Simulation summary

Crystal, Symmetry, Theory, Remark, Result
NiPd5InSn, Amm2, r2SCAN meta-GGA, -, average DOS within approximately ±0.4 eV of the Fermi level 0.665 states/eV per atom; enthalpy of mixing ΔH_mix from the P-6m2 end members Ni6InSn and Pd6InSn 27.08 meV per atom
Sr5Al5Sn, P-6m2, OFR2, doubtful, average DOS within approximately ±0.4 eV of the Fermi level 0.386 states/eV per atom